Computed values

cubic Bi3Li12Sb (Pm-3m) by LDA → formation energy per atom -0.64 eV per atom
SrCd2As2 (R-3m) by PBEsol → N(E) within ~0.2 eV of EF 0.062 states/eV per atom
monoclinic GaAl2InAsP3 (Pm) by LDA (remark: doubtful: it includes the strain energy of another functional's geometry) → formation energy per atom -0.40 eV per atom
tetragonal SnCa4As (P4/mmm) by PBEsol → lowest q = 0 optical phonon frequency ν_opt (minus sign if imaginary) 89.53 cm-1, phonon-limited basal-plane resistivity at room temperature 40.99 micro-ohm cm, ρc (phonon-limited, 300 K) 30.74 micro-ohm cm, electron-phonon coupling strength λ 0.177, electron mean free path λ (300 K) 9.659 nm